Computed values

With HISS, we obtain for the (100) surface of Ir8Cu in I4/mmm (4.0 Å film) a DOS within ~0.2 eV of EF of 0.701 states/eV per atom.
Calculations on a (101)-oriented surface of TaNb9 in P4/mmm (9.6 Å film) with r2SCAN+D3(BJ) yield a surface energy σ of 2.99 J m-2.
With v2-sregTM, we obtain for the Cd_Al defect in TiFe2Al in P4/mmm (25% Cd) (remark: doubtful: the average over energy may be far from the value at the Fermi level itself, and can even change the other way) a spin polarization near the Fermi level of -51.24 %.
With HSE06, we obtain for a (11-20)-oriented surface of Au3ZnSn3 in R-3 (7.9 Å film) a work function Φ of 4.30 eV.
With PBEsol, we obtain for strontium metasilicate (SrSiO3) in Pna21 an isotropic shear modulus μ (Hill approximation) of 22.61 GPa, an E_VRH of 60.29 GPa, a Voigt-Reuss-Hill Poisson ratio ν_VRH of 0.334, an aggregate compressional wave velocity VP of 5.310 km/s and an aggregate shear-wave velocity VS of 2.654 km/s.
Calculations on the (101) surface of CaLa4N4 in I4/m (8.9 Å film) with r2SCAN yield a surface energy σ of 0.67 J m-2.
With rev-vdW-DF2, we obtain for the v_Zr^{×} defect (site 1 of 3) in HfZr3Sb2P2 in P3m1 (32-atom cell, from the pure elements) (remark: doubtful: it includes the strain energy of another functional's geometry) an energy of formation of 3.68 eV.
Calculations on a sheet of MgSnSi2O6 in R3 (3 layers) with LDA yield a calculated band-gap energy of 1.99 eV.
With HSE06, we obtain for the (100) surface of SrCrMn2F8 in Cmmm (3.5 Å film) (remark: not the ground state) a calculated band-gap energy of 0.55 eV.
With r2SCAN, we obtain for a (010)-oriented surface of Cd2HgSeTe2 in Cm (9.0 Å film) a conduction band minimum below the vacuum level of 4.07 eV.
Calculations on the v_Ag^{×} defect (site 2 of 3) in Ag3Cu in P4/nmm (32-atom cell, Cu-rich) with PBEsol yield an energy of formation of 1.01 eV.
With PBEsol, we obtain for a neutral Mo vacancy in Ta3Mo2 in I4/mmm (25-atom cell) a DOS within ~0.4 eV of EF of 0.896 states/eV per atom.